Computed values

KFe2TaSe4 (Cm) by a test of r²SCAN+rVV10's magnetic order (no splitting calculated) => mean altermagnetic splitting in HSE06 0.000 eV
MnCrVS3 (Cc) by a study of an altermagnet's splitting in HSE06 (with r²SCAN's k-mesh correction) (remark: from a coarse k-mesh) => mean altermagnetic splitting in HSE06 0.080 eV
KMo2OF5 (I222) by a study of an altermagnet's splitting in HSE06 (with r²SCAN's k-mesh correction) => mean altermagnetic splitting in HSE06 0.002 eV
CuO (P42/mmc) by a test of r²SCAN+rVV10's magnetic order (no splitting calculated) => mean altermagnetic splitting in HSE06 0.000 eV